A substrate-free layer, 1.3 nm thick, parallel to the (100) plane of titanium monosilicide [Pnma] ([010] transport at 300 K, 16 atomic layers, two Ti-terminated surfaces with an as-cut outer Ti–Si interlayer distance of 0.86 Å) was studied in PBEsol on rescaled r²SCAN geometries (remark: not checked against measurements; very sensitive to the Fermi level), where its width-normalized ballistic conductance equals 2.75 G₀/nm, its ballistic electrical conductance divided by cross-section area equals 0.165 ×10¹⁵ S/m², its ballistic conductance per unit area relative to bulk equals 0.627 and its conductivity relative to bulk at the same constant relaxation time equals 0.308. A substrate-free layer, 0.7 nm thick, parallel to the (110) plane of niobium metal [Im-3m] (thickness 3 ML, temperature 300 K, current direction [1-1-1]) was studied in RPBE on rescaled r²SCAN geometries (remark: not checked against measurements), where its width-normalized ballistic conductance equals 12.9 G₀/nm, its ballistic electrical conductance divided by cross-section area equals 1.42 ×10¹⁵ S/m², its ballistic conductance per unit area relative to bulk equals 0.771 and its conductivity relative to bulk at the same constant relaxation time equals 0.731. Within RPBE on rescaled r²SCAN geometries, a free-standing 5.07 nm thick (111) film of Al [Fm-3m] (22 atomic layers, 300 K, current along [1-21]) (remark: not checked against measurements) is found to have a width-normalized ballistic conductance of 80.5 G₀/nm, a ballistic electrical conductance divided by cross-section area of 1.21 ×10¹⁵ S/m², a ballistic conductance per unit area relative to bulk of 0.815 and a conductivity relative to bulk at the same constant relaxation time of 0.678. Within PBEsol on rescaled r²SCAN geometries, a substrate-free layer, 0.74 nm thick, parallel to the (111) plane of nickel monoaluminide [Pm-3m] (conduction along [10-1] at 300 K, 9 layers of atoms, each face ending in aluminum) (remark: not checked against measurements) is found to have a Sharvin conductance per unit width with E_F shifted by -0.2 eV of 9.37 G₀/nm, a Sharvin conductance per unit width with E_F shifted by -0.1 eV of 8.82 G₀/nm, a Sharvin conductance per unit width with E_F shifted by +0.1 eV of 8.94 G₀/nm and a Sharvin conductance per unit width with E_F shifted by +0.2 eV of 9.23 G₀/nm. A free-standing 2.94 nm thick (111) film of Pt [Fm-3m] (13 atomic layers, 300 K, current along [10-1]) was studied in PBEsol + non-self-consistent spin-orbit coupling (remark: not checked against measurements), where its width-normalized ballistic conductance equals 58.4 G₀/nm, its ballistic electrical conductance divided by cross-section area equals 1.54 ×10¹⁵ S/m², its ballistic conductance per unit area relative to bulk equals 0.873 and its conductivity relative to bulk at the same constant relaxation time equals 0.739. Within PBEsol on rescaled r²SCAN geometries, a substrate-free layer, 1.12 nm thick, parallel to the (100) plane of platinum silicide [Pnma] ([001] transport at 300 K, 16 atomic layers, two Si-terminated surfaces with an as-cut outer Si–Pt interlayer distance of 0.96 Å) (remark: not checked against measurements) is found to have a width-normalized ballistic conductance of 3.37 G₀/nm, a ballistic electrical conductance divided by cross-section area of 0.234 ×10¹⁵ S/m², a ballistic conductance per unit area relative to bulk of 0.587 and a conductivity relative to bulk at the same constant relaxation time of 0.378. Within RPBE on rescaled r²SCAN geometries, a substrate-free layer, 3.14 nm thick, parallel to the (100) plane of AlIr [Pm-3m] (conduction along [010] at 300 K, 21 layers of atoms, each face ending in aluminum) (remark: not checked against measurements) is found to have a Sharvin conductance per unit width with E_F shifted by -0.2 eV of 12.7 G₀/nm, a Sharvin conductance per unit width with E_F shifted by -0.1 eV of 13.9 G₀/nm, a Sharvin conductance per unit width with E_F shifted by +0.1 eV of 18.7 G₀/nm and a Sharvin conductance per unit width with E_F shifted by +0.2 eV of 23.2 G₀/nm. A free-standing 0.54 nm thick (111) film of RhSi [P213] (8 atomic layers, unlike faces with the top one Rh-terminated and cut 0.81 Å above the next Si layer, 300 K, current along [10-1]) was studied in PBEsol on rescaled r²SCAN geometries (remark: not checked against measurements), where its Sharvin conductance per unit width with E_F shifted by -0.2 eV equals 1.85 G₀/nm, its Sharvin conductance per unit width with E_F shifted by -0.1 eV equals 2.39 G₀/nm, its Sharvin conductance per unit width with E_F shifted by +0.1 eV equals 2.27 G₀/nm and its Sharvin conductance per unit width with E_F shifted by +0.2 eV equals 1.86 G₀/nm. A free-standing 3.03 nm thick (110) film of Cu [Fm-3m] (24 atomic layers, 300 K, current along [001]) was studied in RPBE on rescaled r²SCAN geometries (remark: not checked against measurements), where its Sharvin conductance per unit width with E_F shifted by -0.2 eV equals 32.3 G₀/nm, its Sharvin conductance per unit width with E_F shifted by -0.1 eV equals 34.0 G₀/nm, its Sharvin conductance per unit width with E_F shifted by +0.1 eV equals 36.0 G₀/nm and its Sharvin conductance per unit width with E_F shifted by +0.2 eV equals 37.2 G₀/nm. A substrate-free layer, 1.78 nm thick, parallel to the (10-10) plane of tantalum mononitride [P-6m2] ([1-210] transport at 300 K, 14 atomic planes, top and bottom surfaces differ, upper one terminated by Ta) was studied in PBEsol + non-self-consistent spin-orbit coupling on rescaled r²SCAN geometries (remark: not checked against measurements), where its width-normalized ballistic conductance equals 9.04 G₀/nm, its ballistic electrical conductance divided by cross-section area equals 0.395 ×10¹⁵ S/m², its ballistic conductance per unit area relative to bulk equals 20.8 and its conductivity relative to bulk at the same constant relaxation time equals 22.3. Within PBEsol + non-self-consistent spin-orbit coupling on rescaled r²SCAN geometries, a substrate-free layer, 2.37 nm thick, parallel to the (100) plane of molybdenum [Im-3m] (thickness 15 ML, temperature 300 K, current direction [011]) (remark: not checked against measurements) is found to have a Sharvin conductance per unit width with E_F shifted by -0.2 eV of 23.3 G₀/nm, a Sharvin conductance per unit width with E_F shifted by -0.1 eV of 22.5 G₀/nm, a Sharvin conductance per unit width with E_F shifted by +0.1 eV of 25.5 G₀/nm and a Sharvin conductance per unit width with E_F shifted by +0.2 eV of 27.8 G₀/nm. Within r2SCAN, a free-standing 0.44 nm thick (100) film of RuSi [Pm-3m] (3 atomic layers, both faces Si-terminated, 300 K, current along [010]) (remark: not checked against measurements) is found to have a width-normalized ballistic conductance of 5.11 G₀/nm, a ballistic electrical conductance divided by cross-section area of 0.906 ×10¹⁵ S/m², a ballistic conductance per unit area relative to bulk of 2.09 and a conductivity relative to bulk at the same constant relaxation time of 1.27.